Computed values

HfS2 [R-3m], sheet, 3 layers by HSE06+D3 -> ionization energy 6.98 eV
TiMo8 [I4/mmm], neutral Ti-on-Mo antisite (next to 6 Mo and 2 Ti), 27-atom cell, Ti-rich by PET-OMAD-S (machine-learned potential) -> E<sub>form</sub> -0.35 eV
TaW3Se6Te2 [P-6m2], neutral W vacancy (next to 6 Se), 36-atom cell by r2SCAN+SOC -> mean density of states in a window of roughly ±0.4 eV centred on E<sub>F</sub> 0.475 states/eV per atom
trigonal Hf<sub>3</sub>FeCo<sub>2</sub> [P-3m1, no. 164] by r2SCAN+rVV10 -> mean density of states in a window of roughly ±0.4 eV centred on E<sub>F</sub> 0.441 states/eV per atom, spin polarization around the Fermi energy 50.94 %, largest single-site spin moment (m<sub>max</sub>) 1.343 μB
cubic ZrAuIn [F-43m, no. 216] by r2SCAN+SOC (remark: doubtful: it includes the strain energy of another functional's geometry) -> E<sub>form</sub> -0.66 eV per atom
hexagonal Ru<sub>3</sub>Ni<sub>3</sub>GeSi<sub>2</sub> [P-62m, no. 189] by OFR2 -> mean density of states in a window of roughly ±0.4 eV centred on E<sub>F</sub> 0.754 states/eV per atom
(100)-oriented tetragonal Tl<sub>4</sub>InBr<sub>5</sub> surface [I4/m, no. 87], d<sub>slab</sub> = 10.3 Å by HSE12s+SOC -> ionization energy 5.69 eV
GdY2Zn6Al6 [Fmmm] by MACE-MPA-0 (machine-learned potential) -> bulk elastic modulus 85 GPa